We ran r2SCAN+rVV10 on the reaction Zn* + 2 F* + CH4(g) → Zn vacancy + ZnF(CH3)(g) + HF(g) at a top Zn atom (originally bonded to 4 F and 1 O) on (10-10) surface of fluorinated wurtzite-type ZnO, 11.9 F atoms/nm² (surface unit cell of 1.34 nm²) (remark: this method missed its lab check on which materials etch; the surface is metastable, as it has a lower form) and found that its overall ΔE per removed atom is 3.38 eV. When a substitutional Cl impurity at a lattice site 2.1 Å beneath the (0001) surface of Ru is calculated with rev-vdW-DF2 (remark: this method missed its lab check on pure metals), the substitution energy of Cl for Ru (Cl referenced to gas-phase HCl minus ½ H2, Ru to solid Ru) is 4.28 eV and the energy of the impurity at this site relative to the same kind of site 4.2 Å deep (negative means more stable here) is 0.02 eV. We ran HSE06 on r2SCAN geometries on a Zn atom (bonded to 5 O; 3.62 Å from the defect) at an O vacancy holding one H (charge +1; as H on metal; the missing O was bonded to 2 In and 1 Zn; nearest metals In at 2.1 Å, In at 2.1 Å, Zn at 2.3 Å, Ga at 2.9 Å and Zn at 3.1 Å) in am-InGaZnO4 (remark: such values missed their lab check; a learned potential made the glass; the structure isn't a minimum in HSE06) and found that its zinc-67 quadrupolar coupling C_Q is -15.6 MHz. We ran DFT (LDA) on w-Al0.75Sc0.25N:Ga with Ga at 8.33% of cation sites (zero stress, one Al32Sc12Ga4N48 SQS supercell, best unconstrained minimum-energy path found for switching 48 f.u.) (remark: not checked against measurements) and found that its ferroelectric switching energy barrier is 73.8 meV per formula unit.